Simulation summary

Al₂O₃(0001) (α phase) with a hydroxylated surface of 5.1 terminal and 5.1 bridging OH per square nanometre, etch step *Al + *OH + HBr(g) → *Al-Br + H2O(g) (HBr turning OH into H2O), 1.37 nm² cell by r2SCAN+rVV10 (remark: not checked against measurements; other bonds change too) -> net energy change from isolated reactants to isolated products 0.02 eV, energy of the adsorbed products relative to the separated reactants -1.02 eV